DFT results

[GGA-PBEsol] C2HfTa (space group P4/mmm, #123), F-on-C substitution (F_C) (next to 2 Hf and 4 Ta), 1 in 16: density of states within about 0.4 eV of the Fermi energy = 0.284 states/eV per atom
[GGA-PBEsol] LuNiP (space group F-43m, #216), neutral interstitial Cu (Cu_i), 24-atom cell: calculated highest occupied to lowest unoccupied eigenvalue gap = 0.000 eV